oxygen vacancy (V_O) in amorphous indium gallium zinc oxide with In:Ga:Zn = 5:1:3, site-averaged by HSE06 + transition-state theory with r2SCAN prefactors (remark: a learned potential made the glass; not checked against measurements; leaves out hops that are too fast for the theory, which lowers the mean) => lg(k/s⁻¹) of lowest-barrier vacancy hopping at 100 °C in charge state +2 3.2
low-density a-InGaZnO$_4$ (4.75 g/cm³) with interstitial F, site-averaged by r2SCAN + transition-state theory (remark: a learned potential made the glass; not checked against measurements; a lower hop is often missed; one hop doesn't show how mobile it is; leaves out hops that are too fast for the theory, which lowers the mean) => log10 of the lowest-barrier F jump rate, s⁻¹, charge state -1, T = 100 °C 0.2, log10 of the lowest-barrier F jump rate, s⁻¹, charge state -1, T = 250 °C 3.8, log10 of the lowest-barrier F jump rate, s⁻¹, charge state -1, T = 400 °C 5.8
Cl_i defect in amorphous In-Ga-Zn oxide, cation ratio In:Ga:Zn = 2:1:1, site-averaged by HSE06 + transition-state theory with r2SCAN prefactors (remark: a learned potential made the glass; not checked against measurements; a lower hop is often missed; one hop doesn't show how mobile it is) => log10 of the lowest-barrier Cl jump rate, s⁻¹, charge state -1, T = 100 °C -8.7, log10 of the lowest-barrier Cl jump rate, s⁻¹, charge state -1, T = 250 °C -2.3, log10 of the lowest-barrier Cl jump rate, s⁻¹, charge state -1, T = 400 °C 1.2
interstitial F in amorphous In-Ga-Zn oxide (In:Ga:Zn = 2:1:2), mean over sites by DD-PBE0 + transition-state theory with r2SCAN prefactors (remark: a learned potential made the glass; not checked against measurements; a lower hop is often missed; one hop doesn't show how mobile it is) => log10 of the lowest-barrier F jump rate, s⁻¹, charge state -1, T = 100 °C 2.6, log10 of the lowest-barrier F jump rate, s⁻¹, charge state -1, T = 250 °C 5.6, log10 of the lowest-barrier F jump rate, s⁻¹, charge state -1, T = 400 °C 7.2
amorphous indium scandium oxide (In:Sc = 5:1 in atomic ratio) with interstitial hydrogen, site-averaged by r2SCAN + transition-state theory (remark: a learned potential made the glass; not checked against measurements) => log10(rate/s⁻¹) at T = 100 °C, Grotthuss-type proton hop from O to O with the lowest barrier, charge +1 6.0, log10(rate/s⁻¹) at T = 250 °C, Grotthuss-type proton hop from O to O with the lowest barrier, charge +1 8.0, log10(rate/s⁻¹) at T = 400 °C, Grotthuss-type proton hop from O to O with the lowest barrier, charge +1 9.1
amorphous indium gallium oxide (In:Ga = 2:1 in atomic ratio) with interstitial fluorine, site-averaged by HSE06 (relaxed in HSE06) + transition-state theory with r2SCAN prefactors (remark: a learned potential made the glass; not checked against measurements; a lower hop is often missed; one hop doesn't show how mobile it is; leaves out hops that are too fast for the theory, which lowers the mean) => log10 of the lowest-barrier F jump rate, s⁻¹, charge state -1, T = 100 °C -1.1, log10 of the lowest-barrier F jump rate, s⁻¹, charge state -1, T = 250 °C 2.9, log10 of the lowest-barrier F jump rate, s⁻¹, charge state -1, T = 400 °C 5.1
H_i defect in amorphous In-Ga-Mg oxide, cation ratio In:Ga:Mg = 1:1:1, site-averaged by r2SCAN + transition-state theory (remark: a learned potential made the glass; not checked against measurements; in r2SCAN it would probably ionise first at some sites) => log10 k$_{hop}$(100 °C) in s⁻¹, minimum-E$_a$ H migration between metal cations, defect charge -1 2.0, log10 k$_{hop}$(250 °C) in s⁻¹, minimum-E$_a$ H migration between metal cations, defect charge -1 5.2, log10 k$_{hop}$(400 °C) in s⁻¹, minimum-E$_a$ H migration between metal cations, defect charge -1 7.0
V_O defect in amorphous In-W oxide, In/W = 5/1, site-averaged by HSE06 + transition-state theory with r2SCAN prefactors (remark: a learned potential made the glass; not checked against measurements) => lg(k/s⁻¹) of lowest-barrier vacancy hopping at 100 °C in charge state +2 4.1, lg(k/s⁻¹) of lowest-barrier vacancy hopping at 250 °C in charge state +2 6.6, lg(k/s⁻¹) of lowest-barrier vacancy hopping at 400 °C in charge state +2 7.9
Cl_i defect in amorphous In-Ga-Zn oxide, cation ratio In:Ga:Zn = 3:1:1, site-averaged by HSE06 + transition-state theory with r2SCAN prefactors (remark: a learned potential made the glass; not checked against measurements; a lower hop is often missed; one hop doesn't show how mobile it is) => log10 of the lowest-barrier Cl jump rate, s⁻¹, charge state -1, T = 100 °C -0.9, log10 of the lowest-barrier Cl jump rate, s⁻¹, charge state -1, T = 250 °C 3.0, log10 of the lowest-barrier Cl jump rate, s⁻¹, charge state -1, T = 400 °C 5.2
an O vacancy in amorphous SnO2, mean over sites by DD-PBE0 + transition-state theory with r2SCAN prefactors (remark: a learned potential made the glass; not checked against measurements; only 6 of 24 sites gave a value; in r2SCAN it would probably ionise first at most sites; a larger cell would probably lower r2SCAN's barrier at most sites) => lg(k/s⁻¹) of lowest-barrier vacancy hopping at 100 °C in charge state 0 -15.1, lg(k/s⁻¹) of lowest-barrier vacancy hopping at 250 °C in charge state 0 -6.8, lg(k/s⁻¹) of lowest-barrier vacancy hopping at 400 °C in charge state 0 -2.2
O-vacancy defect in amorphous In$_2$O$_3$, site-averaged by HISS + transition-state theory with r2SCAN prefactors (remark: a learned potential made the glass; not checked against measurements) => lg(k/s⁻¹) of lowest-barrier vacancy hopping at 100 °C in charge state +2 3.5
an interstitial N2 molecule in amorphous In-Ga-Zn oxide (In:Ga:Zn = 4:1:1), mean over sites beside voids by HISS + transition-state theory with r2SCAN prefactors (remark: a learned potential made the glass; not checked against measurements; a lower hop is often missed; one hop doesn't show how mobile it is) => log10 of the lowest-barrier hop's rate per second, charge 0, N$_2$ moving to another site, at 100 °C -14.2, log10 of the lowest-barrier hop's rate per second, charge 0, N$_2$ moving to another site, at 250 °C -6.5, log10 of the lowest-barrier hop's rate per second, charge 0, N$_2$ moving to another site, at 400 °C -2.3
interstitial H in amorphous In-Mg-Zn oxide (In:Mg:Zn = 3:1:2), mean over sites by HSE06 (relaxed in HSE06) + transition-state theory with r2SCAN prefactors (remark: a learned potential made the glass; not checked against measurements; in r2SCAN it would probably ionise first at some sites) => log10 k$_{hop}$(100 °C) in s⁻¹, minimum-E$_a$ H migration between metal cations, defect charge -1 3.8, log10 k$_{hop}$(250 °C) in s⁻¹, minimum-E$_a$ H migration between metal cations, defect charge -1 6.6, log10 k$_{hop}$(400 °C) in s⁻¹, minimum-E$_a$ H migration between metal cations, defect charge -1 8.1
Cl_i defect in amorphous In-Ga-Zn oxide, cation ratio In:Ga:Zn = 1:3:2, site-averaged by HISS + transition-state theory with r2SCAN prefactors (remark: a learned potential made the glass; not checked against measurements; a lower hop is often missed; one hop doesn't show how mobile it is) => log10 of the lowest-barrier Cl jump rate, s⁻¹, charge state -1, T = 100 °C -5.9, log10 of the lowest-barrier Cl jump rate, s⁻¹, charge state -1, T = 250 °C -0.5, log10 of the lowest-barrier Cl jump rate, s⁻¹, charge state -1, T = 400 °C 2.5
H_i defect in amorphous In-Hf-Zn oxide, cation ratio In:Hf:Zn = 3:1:2, site-averaged by DD-PBE0 + transition-state theory with r2SCAN prefactors (remark: a learned potential made the glass; not checked against measurements) => log10(rate/s⁻¹) at T = 100 °C, Grotthuss-type proton hop from O to O with the lowest barrier, charge +1 5.2, log10(rate/s⁻¹) at T = 250 °C, Grotthuss-type proton hop from O to O with the lowest barrier, charge +1 7.4
amorphous gallium zinc oxide (Ga:Zn = 1:1 in atomic ratio) with interstitial chlorine, site-averaged by DD-PBE0 + transition-state theory with r2SCAN prefactors (remark: a learned potential made the glass; not checked against measurements; a lower hop is often missed; one hop doesn't show how mobile it is) => log10 of the lowest-barrier Cl jump rate, s⁻¹, charge state -1, T = 100 °C -5.5, log10 of the lowest-barrier Cl jump rate, s⁻¹, charge state -1, T = 250 °C -0.3, log10 of the lowest-barrier Cl jump rate, s⁻¹, charge state -1, T = 400 °C 2.6